With PBEsol ΔSCF on r²SCAN geometries, we obtain for the F–vacancy complex (F_C–Vac_Si) in 4H-SiC in P63mc, hexagonal (4H polytype, charge -3, on the Si site with 4 C at 1.88 to 1.89 Å and the C site with 4 Si at 1.88 to 1.90 Å, atom: C with 3 Si at 1.77 Å, 2.1 Å from the defect) (remark: such values missed their lab check) a core-level C 1s binding-energy shift (relative to the same site in the perfect crystal) of -2.93 eV and a core-level C 1s binding-energy shift (relative to the mean over C's sites in the perfect crystal) of -2.96 eV.
With HSE06 ΔSCF on r²SCAN+rVV10 geometries, we obtain for a C atom (in C2F3O2; bonded to 2 O and C) of the adsorbed product of the step OH* + CF3COOH → O2CCF3* + H2O on rutile SnO2(110) bearing terminal and bridging OH at 4.7 and 4.7 nm⁻² respectively (at a coverage of 0.78/nm²) (remark: not checked against measurements; the product may have lower forms; less sure, as electrons probably drifted into a level that the hole pulls down) a core-level C 1s binding-energy shift (relative to C bonded to 2 O and C in gaseous CF3COOH) of -2.03 eV.
Calculations on a C atom (bonded to 3 H and Al; one of 2 alike) of intact adsorbed AlMe2(OiPr) on NH-terminated TiN(111) (1 ML of NH on the sites of the next N layer) (at a coverage of 1.08/nm²) with PBEsol ΔSCF on r²SCAN+rVV10 geometries (remark: not checked against measurements; an idealized termination; the hole is probably overscreened in this small cell) yield a core-level C 1s binding-energy shift (relative to C bonded to 3 H and Al in gaseous AlMe2(OiPr), after adding the adsorbate-free surface's work function) of -3.17 eV.
With PBEsol ΔSCF on r²SCAN+rVV10 geometries, we obtain for a C atom (bonded to H, 2 C and Co; one of 5 alike) of intact adsorbed CoCp(CO)2 on bare a-InGaZnO4 surface (at a coverage of 0.86/nm²) (remark: not checked against measurements; one small patch, and a learned potential made the glass; a bond of the surface opens) a core-level C 1s binding-energy shift (relative to C bonded to H, 2 C and Co in gaseous CoCp(CO)2) of -0.17 eV.
Calculations on a C atom (in C2H6N; bonded to 3 H and N; one of 2 alike) of the adsorbed product of the step Ti(NMe2)4 → Ti(NMe2)3* + NMe2* on clean Ru(0001) surface (at a coverage of 0.99/nm²) with PBEsol ΔSCF on r²SCAN+rVV10 geometries (remark: not checked against measurements; the product may have lower forms) yield a core-level C 1s binding-energy shift (relative to C bonded to 3 H and N in gaseous Ti(NMe2)4, a mean over 8 such atoms, after adding the adsorbate-free surface's work function) of -0.45 eV.
With PBEsol ΔSCF on r²SCAN+rVV10 geometries, we obtain for a C atom (in C3H9Si; bonded to 3 H and Si, and to Ti of the surface) of reacted SiMe3F (split into C3H9Si (on Si and Ti) and F (on Ti)) on bare, unpassivated (001) surface of the C54 polymorph of TiSi2 (at a coverage of 0.64/nm²) (remark: not checked against measurements; the thin slab distorts; the surface is metastable, as it has a lower form; other products may be lower) a core-level C 1s binding-energy shift (relative to C bonded to 3 H and Si in gaseous SiMe3F, after adding the adsorbate-free surface's work function) of -1.77 eV.
Calculations on a C atom (bonded to 3 H and C) of intact adsorbed Si(nPr)(OMe)3 on hydroxyl-covered monoclinic ZrO2(-111) with a bridging OH density of 4.5 × 10¹⁴ cm⁻² (at a coverage of 0.75/nm²) with r²SCAN ΔSCF on r²SCAN+rVV10 geometries (remark: not checked against measurements; a bond of the surface opens) yield a core-level C 1s binding-energy shift (relative to C bonded to 3 H and C in gaseous Si(nPr)(OMe)3) of -0.11 eV, an initial-state part of the C 1s shift (relative to C bonded to 3 H and C in gaseous Si(nPr)(OMe)3) of 0.67 eV and a final-state (screening) part of the C 1s shift (relative to C bonded to 3 H and C in gaseous Si(nPr)(OMe)3) of -0.78 eV.
With HSE06 ΔSCF on r²SCAN+rVV10 geometries, we obtain for a C atom (in C6H18N3Ta; bonded to 3 H and N; one of 6 alike) of the adsorbed product of the step O-H* + O-Ta(NMe2)4* → (O)2Ta(NMe2)3* + HNMe2 (earlier: Ta(NMe2)5 binds at O-H and loses NMe2 as HNMe2) on Ta2O5 (amorphous, 4.7 surface OH per nm²) (at a coverage of 0.79/nm²) (remark: not checked against measurements; one small patch, and a learned potential made the glass; the surface is metastable, as it has a lower form; the product may have lower forms) a core-level C 1s binding-energy shift (relative to C bonded to 3 H and N in gaseous Ta(NMe2)5) of -0.02 eV.